DFT results

According to transition-state theory on HSE06-D3(BJ)//r2SCAN+rVV10, HfCl4 adsorbed on a full inhibitor layer of butyltrihydroxysilane (bound by Si(nBu)(OH)3 + H* → SiC4H11O2* + H2O; 2.8 per nm²), less one molecule per cell, on amorphous SiO₂ with 4.1 OH/nm² (surface cell area 1.45 nm², p = 10 Pa) (remark: not checked against measurements; one patch of a glass that a learned potential made; the slab has a lower form; with estimated vibrations) has a log10(θ) at adsorption-desorption equilibrium for the intact molecule, 250 °C, reactions ignored of 0.0.
According to transition-state theory on rev-vdW-DF2//r2SCAN+rVV10, HfCl4 adsorbed on a full inhibitor layer of 3-hexyne (bound by hexyne → C6H9* + ½ H2; 3.2 per nm²) on bare Ru(0001) (1.57 nm² cell, gas at 10 Pa) (remark: not checked against measurements; with estimated vibrations) has a log10(θ) at adsorption-desorption equilibrium for the intact molecule, 250 °C, reactions ignored of -9.7.
At the transition-state theory on rev-vdW-DF2//r2SCAN+rVV10 level, HfCl4 adsorbed on a full inhibitor layer of HCOOH (bound by HCOOH → CHO2* + ½ H2; 7.4 per nm²) on clean W(110) (surface cell area 1.48 nm², p = 10 Pa) (remark: not checked against measurements; with estimated vibrations) shows a log10(θ) at adsorption-desorption equilibrium for the intact molecule, 250 °C, reactions ignored of -1.1.
At the transition-state theory on HSE06-D3(BJ)//r2SCAN+rVV10 level, MoCl5 adsorbed on a full inhibitor layer of hexafluoroacetylacetone (enol) (bound by Hhfac + NH2* → C5HO2F6* + NH3; 1.7 per nm²), less one molecule per cell, on NH₂/NH-terminated amorphous Si₃N₄ (4.3 NH₂/nm², 4.3 NH/nm²) (surface cell area 1.16 nm², p = 10 Pa) (remark: not checked against measurements; one patch of a glass that a learned potential made; the slab has a lower form; with estimated vibrations) shows a log10(θ) at adsorption-desorption equilibrium for the intact molecule, 400 °C, reactions ignored of -3.0.